Computed values

Compound & System & Theory & Remark & Result \\
\hline
clean Si(001)-(2×1) surface & band of the Si-Si stretch of SiH2 bonded to Si (one mode per cell) at the reacting site after the step Si2H6(g) → Si2H5* + H* (at the two atoms of one dimer (bare Si and bare Ge)), 2.4 nm² cell & DFT-PBEsol & not checked against measurements; the product may have lower forms; rough, from few k-points & per-cell infrared absorption intensity summed over x and y in the surface plane 4.6 km/mol \\
(101) surface of α-cristobalite SiO₂ with 4.9 Q³ silanols/nm² & band of the symmetric Mo-Cl stretch of Cl bonded to Mo (one mode per cell) at the reacting site before the step O-MoCl4* + H2O → O-MoCl3(OH)* + HCl (earlier: MoCl5 binds at O-H and loses Cl as HCl), 1.6 nm² cell & rev-vdW-DF2 & not checked against measurements; less sure, as it couples to atoms that were held & absolute IR intensity A per cell (E-field perpendicular to the surface) 16 km/mol \\
β-phase Si₃N₄ (0001) surface with areal densities of 6.0 NH₂/nm² and 6.0 NH/nm² & band of the antisymmetric C-H stretch of CH3 bonded to C (4 modes per cell) at the reacting site after the step N-H* + Hf(MeCp)2Me(OMe) → N-Hf(MeCp)2(OMe)* + CH4, 1.5 nm² cell & DFT-PBEsol & not checked against measurements; the product may have lower forms; rough, from few k-points & per-cell infrared absorption intensity summed over x and y in the surface plane 35 km/mol \\
hydroxylated monoclinic HfO2(-111), with 2.3 terminal OH and 2.3 bridging OH per nm² & band of the O-H stretch of OH bonded to two Hf (one mode per cell) at the reacting site after the step OH* + EtSH → SEt* + H2O, 1.3 nm² cell & r²SCAN+rVV10 & not checked against measurements; the product may have lower forms & absolute IR intensity A per cell (E-field perpendicular to the surface) 11 km/mol \\
AlN(10-10) surface with each top-layer Al capped by one NH₂ and each top-layer N by one H & band of the N-H stretch of hydrogen-bonded NH2 bonded to Al (one mode per cell) at the reacting site after the step N-H* + HfCl4 → N-HfCl3* + HCl, 0.9 nm² cell & HSE06-D3(BJ) & not checked against measurements; the product may have lower forms & absolute IR intensity A per cell (E-field perpendicular to the surface) 1.7 km/mol \\
hydroxylated α-Al₂O₃(0001) surface with 15.3 bridging OH groups per nm² & band of the bend of CH bonded to two C and Hf (the 5th highest in wavenumber of 8 such; 2 modes per cell) at the reacting site after the step O-H* + Hf(MeCp)2Me(OMe) → O-Hf(MeCp)2(OMe)* + CH4, 1.4 nm² cell & DFT-PBEsol & not checked against measurements; the product may have lower forms & absolute IR intensity A per cell (E-field perpendicular to the surface) 1.7 km/mol \\
Ge(100)-(2×1) with the dangling bond of each dimer atom saturated by H & band of the bend of GeH bonded to three Ge (10 modes per cell) at the reacting site before the step Ge-H* + Hf(NEtMe)4 → Ge-Hf(NEtMe)3* + HNEtMe, 1.3 nm² cell & DFT-PBEsol & not checked against measurements & absolute IR intensity A per cell (E-field perpendicular to the surface) 0.9 km/mol \\
bare (111)-oriented Cu & band of the umbrella of CH3 bonded to C (one mode per cell) at the reacting site after the step EtSH → SEt* + H* (EtSH dissociates at a bond to H), 0.9 nm² cell & r²SCAN+rVV10 & not checked against measurements; the product may have lower forms & absolute IR intensity A per cell (E-field perpendicular to the surface) 0.1 km/mol \\